Calculated properties

orthorhombic AgRhGeS$_{4}$ (space group Imma)
functional: r²SCAN+rVV10+SOC
remark: doubtful: it includes the strain energy of another functional's geometry
formation energy: -0.55 eV atom⁻¹

Cu2GaBSe4 (space group I-4)
functional: LDA
volume: 18.5 Å³/atom

rhombohedral ordered Hg$_{0.5}$Zn$_{0.5}$S (space group R3m)
functional: r²SCAN0
calculated band gap: 2.10 eV

Mo3Si2 (space group P4/mbm)
functional: LDA
volume: 13.9 Å³/atom